{"compound": "ZrH2As2O6", "space_group": "P-3m1", "method": "r2SCAN+D4", "calculated density [g/cm^3]": 3.80, "decomposition energy ΔEd (compound minus competing phases) [meV per atom]": 222}
{"compound": "rhombohedral RbYO2", "space_group": "R-3m", "method": "r2SCAN+rVV10", "calculated density [g/cm^3]": 5.08, "decomposition energy ΔEd (compound minus competing phases) [meV per atom]": -133, "cohesive energy [eV atom⁻¹]": 5.74}
{"compound": "monoclinic Ba7NiTa16O48", "space_group": "Cm", "method": "DFT-PBEsol", "calculated density [g/cm^3]": 7.12, "decomposition energy ΔEd (compound minus competing phases) [meV per atom]": 51}
{"compound": "trigonal Zr6O", "space_group": "P-31m", "method": "DFT-r2SCAN", "calculated density [g/cm^3]": 6.53, "decomposition energy ΔEd (compound minus competing phases) [meV per atom]": 15, "cohesive energy [eV atom⁻¹]": 6.14, "total density of states (TDOS) at EF [per eV per atom]": 0.57}
{"compound": "RbAgSe4", "space_group": "P212121", "method": "r2SCAN+rVV10", "calculated density [g/cm^3]": 4.99, "decomposition energy ΔEd (compound minus competing phases) [meV per atom]": 0, "cohesive energy [eV atom⁻¹]": 2.92}
{"compound": "trigonal Mg36O", "space_group": "P3m1", "system": "non-spin-polarized", "method": "DFT-r2SCAN", "calculated density [g/cm^3]": 1.80, "cohesive energy [eV atom⁻¹]": 1.86, "total density of states (TDOS) at EF [per eV per atom]": 0.32}
{"compound": "Y2AlSi2", "space_group": "Immm", "method": "DFT-PBEsol", "calculated density [g/cm^3]": 4.37, "total density of states (TDOS) at EF [per eV per atom]": 0.50}
{"compound": "orthorhombic SrHgSiSe4", "space_group": "Ama2", "method": "r2SCAN+rVV10", "calculated density [g/cm^3]": 5.50, "decomposition energy ΔEd (compound minus competing phases) [meV per atom]": -11, "cohesive energy [eV atom⁻¹]": 3.61}
{"compound": "zinc-blende cadmium(II) telluride", "method": "DFT-r2SCAN", "calculated density [g/cm^3]": 5.65, "cohesive energy [eV atom⁻¹]": 2.24, "measured": "density 5.86 g/cm³ (300 K), cohesive energy 2.08 eV per atom (β, 298 K)"}
{"compound": "monoclinic Bi5O2S5", "space_group": "C2/m", "method": "DFT-r2SCAN", "calculated density [g/cm^3]": 7.45, "decomposition energy ΔEd (compound minus competing phases) [meV per atom]": 134, "cohesive energy [eV atom⁻¹]": 3.20, "total density of states (TDOS) at EF [per eV per atom]": 0.22}
{"compound": "monoclinic Ni3Cu4Zn", "space_group": "C2/m", "method": "r2SCAN+rVV10", "calculated density [g/cm^3]": 9.32, "decomposition energy ΔEd (compound minus competing phases) [meV per atom]": 39, "cohesive energy [eV atom⁻¹]": 4.13, "total density of states (TDOS) at EF [per eV per atom]": 0.56}
{"compound": "SrPd3O6", "space_group": "Cmmm", "method": "DFT-r2SCAN", "calculated density [g/cm^3]": 6.89, "decomposition energy ΔEd (compound minus competing phases) [meV per atom]": -2, "cohesive energy [eV atom⁻¹]": 4.21, "total density of states (TDOS) at EF [per eV per atom]": 0.07}
{"compound": "Th5AsSe4", "space_group": "Immm", "method": "DFT-PBEsol", "calculated density [g/cm^3]": 10.10, "decomposition energy ΔEd (compound minus competing phases) [meV per atom]": 1, "total density of states (TDOS) at EF [per eV per atom]": 0.68}
{"compound": "triclinic CaZn15Si8O40", "space_group": "P1", "method": "DFT-r2SCAN", "calculated density [g/cm^3]": 3.57, "decomposition energy ΔEd (compound minus competing phases) [meV per atom]": 122, "cohesive energy [eV atom⁻¹]": 4.66}
{"compound": "orthorhombic CoPt15Se16", "space_group": "Fmmm", "method": "DFT-r2SCAN", "calculated density [g/cm^3]": 10.25, "decomposition energy ΔEd (compound minus competing phases) [meV per atom]": 33, "cohesive energy [eV atom⁻¹]": 4.43}
{"compound": "tetragonal ReAlGe", "space_group": "I4mm", "method": "r2SCAN+rVV10", "calculated density [g/cm^3]": 11.20, "decomposition energy ΔEd (compound minus competing phases) [meV per atom]": -42, "cohesive energy [eV atom⁻¹]": 5.54}
{"compound": "orthorhombic Sc3GeS2", "space_group": "Immm", "method": "r2SCAN+rVV10", "calculated density [g/cm^3]": 4.03, "decomposition energy ΔEd (compound minus competing phases) [meV per atom]": -9, "cohesive energy [eV atom⁻¹]": 5.60, "total density of states (TDOS) at EF [per eV per atom]": 0.29}
{"compound": "hexagonal CuPbAs", "space_group": "P-6m2", "method": "DFT-r2SCAN", "calculated density [g/cm^3]": 8.84, "cohesive energy [eV atom⁻¹]": 3.23, "total density of states (TDOS) at EF [per eV per atom]": 0.21}
{"compound": "2H-aluminium nitride", "method": "DFT-PBEsol", "calculated density [g/cm^3]": 3.25, "decomposition energy ΔEd (compound minus competing phases) [meV per atom]": -1464, "measured": "density 3.25 g/cm³ (wurtzite, 300 K)"}
{"compound": "monoclinic LaPr3Ga4O12", "space_group": "Pm", "method": "DFT-HSE06", "calculated density [g/cm^3]": 7.32, "decomposition energy ΔEd (compound minus competing phases) [meV per atom]": 18}
{"compound": "tetragonal MgTi4N5", "space_group": "I4/m", "method": "DFT-r2SCAN", "calculated density [g/cm^3]": 5.00, "decomposition energy ΔEd (compound minus competing phases) [meV per atom]": -2, "cohesive energy [eV atom⁻¹]": 6.25, "total density of states (TDOS) at EF [per eV per atom]": 0.26}
{"compound": "orthorhombic Cs2ZnBr4 (caesium tetrabromozincate)", "space_group": "Pnma", "method": "r2SCAN+rVV10", "calculated density [g/cm^3]": 4.20, "decomposition energy ΔEd (compound minus competing phases) [meV per atom]": -18, "cohesive energy [eV atom⁻¹]": 2.99}
{"compound": "hexagonal Hf2PbB", "space_group": "P63/mmc", "method": "DFT-r2SCAN", "calculated density [g/cm^3]": 12.42, "decomposition energy ΔEd (compound minus competing phases) [meV per atom]": -35, "cohesive energy [eV atom⁻¹]": 6.00, "total density of states (TDOS) at EF [per eV per atom]": 0.25}
{"compound": "orthorhombic V3SiN", "space_group": "Cmcm", "method": "r2SCAN+rVV10", "calculated density [g/cm^3]": 5.79, "decomposition energy ΔEd (compound minus competing phases) [meV per atom]": 33, "cohesive energy [eV atom⁻¹]": 5.82, "total density of states (TDOS) at EF [per eV per atom]": 0.54}